DFT (PBEsol) gives Mg₄Pd₂Ag₃ (101̄0) (P3̄m1) (15.6 Å thick film) a surface energy of 1.27 J/m2. vdW-DF-cx predicts that a neutral P-on-Ru antisite in CoRuP2 (P21/m) (32-atom cell) has a near-Fermi-level density of states (DOS, window half-width ≈ 0.4 eV) of 0.490 states/eV per atom.